Calculated properties

the second transition state in the aqueous cleavage of the Zn-O bond of Zn(OH)(H2O)2-OGa(OH)2(H2O) (a cluster model of an oxide of In, Ga, Zn or Sn, such as IGZO or ITO) by HF2⁻ (3 further explicit waters, etchant at 1 mol/L, a path on which the metal first binds the new group; at this point: Zn-F forms) was studied in B3LYP-D4/C-PCM, where its Zn–O(leaving group) distance equals 1.971 Å, its abs(ν<sub>imag</sub>) equals 78 1/cm, its zinc–fluorine separation along the forming bond equals 2.881 Å and its attack angle relative to the bond to the leaving group equals 80 degrees. the first transition state in the aqueous cleavage of the Zn-O bond of Zn(OH)(H2O)2-OIn(OH)2(H2O) (a cluster model of an oxide of In, Ga, Zn or Sn, such as IGZO or ITO) by H3PO4 (3 further explicit waters, etchant at 1 mol/L, a path on which the metal first binds the new group; at this point: Zn-O forms) was studied in B3LYP-D4/C-PCM, where its Zn–O(leaving group) distance equals 1.985 Å, its abs(ν<sub>imag</sub>) equals 96 1/cm, its zinc–oxygen separation along the forming bond equals 2.616 Å and its attack angle relative to the bond to the leaving group equals 82 degrees. Within B3LYP-D4/C-PCM, the first intermediate in the aqueous cleavage of the Zn-O bond of Zn(OH)(H2O)2-OSn(OH)3 (a cluster model of an oxide of In, Ga, Zn or Sn, such as IGZO or ITO) by oxalic acid (3 further explicit waters, etchant at 1 mol/L, a path on which the metal first binds the new group; at this point: with the bond whole and a new group other than water on the metal) is found to have a Zn–O(leaving group) distance of 2.016 Å. Within B3LYP-D4/C-PCM, the transition state in the aqueous cleavage of the Zn-O bond of Zn(OH)(H2O)2-OGa(OH)2(H2O) (a cluster model of an oxide of In, Ga, Zn or Sn, such as IGZO or ITO) by acid hydrolysis with H3O⁺ (3 further explicit waters, etchant at 1 mol/L, hydrolysis; at this point: Zn-O breaks) is found to have a Zn–O(leaving group) distance of 3.178 Å and an abs(ν<sub>imag</sub>) of 55 1/cm. Within B3LYP-D4/C-PCM, the first transition state in the aqueous cleavage of the Zn-O bond of Zn(OH)(H2O)2-OZn(OH)(H2O)2 (a cluster model of an oxide of In, Ga, Zn or Sn, such as IGZO or ITO) by H2SO4 (3 further explicit waters, etchant at 1 mol/L, its parts already together, a path on which the metal first binds the new group; at this point: Zn-O forms) is found to have a Zn–O(leaving group) distance of 1.944 Å, an abs(ν<sub>imag</sub>) of 57 1/cm, a zinc–oxygen separation along the forming bond of 3.061 Å and an attack angle relative to the bond to the leaving group of 82 degrees. the gas-phase protolysis ZnCl2 + HCOOH → Zn(HCOO)Cl + HCl was studied in ωB97X-D3(BJ), where its d(Zn–O) of the new bond in the first product equals 2.03 Å, its Zn–O Mayer bond order in the first product (new bond) equals 0.99, its Hirshfeld partial charge on the Zn atom of the first product equals 0.61 e, its length of the new hydrogen–chlorine bond in the second reaction product equals 1.28 Å and its H–Cl Mayer bond order in the second product (new bond) equals 0.99. the first transition state in the aqueous cleavage of the Zn-O bond of Zn(OH)(H2O)2-OZn(OH)(H2O)2 (a cluster model of an oxide of In, Ga, Zn or Sn, such as IGZO or ITO) by NH3 (3 further explicit waters, etchant at 1 mol/L, a path on which the metal first binds the new group; at this point: Zn-N forms) was studied in B3LYP-D4/C-PCM, where its Zn–O(leaving group) distance equals 1.982 Å, its abs(ν<sub>imag</sub>) equals 194 1/cm, its zinc–nitrogen separation along the forming bond equals 2.734 Å and its attack angle relative to the bond to the leaving group equals 91 degrees. Within r2SCAN, interstitial O paired with Zn substituting for Cu in cubic copper [No. 225] (supercell, N<sub>sites</sub> = 108) is found to have a d(Zn–O) in the lowest-energy structure found of 1.98 Å.